DFT results

Task: estimate the DFT (r2SCAN) result for orthorhombic GeNa2Zn in No. 63.
Answer: E_f -0.20 eV per atom

Task: estimate the DFT (PBE) result for Ti2VIr3Ga3 in P63/mcm.
Answer: E_f -0.58 eV per atom

Q: What does DFT (r2SCAN) give for Be4ReN5 in Cc?
A: The E_f is -0.79 eV per atom.

Task: estimate the r2SCAN+rVV10 result for tetragonal AsBeNaNi2 in No. 139.
Answer: net magnetization 0.00 μ_B/atom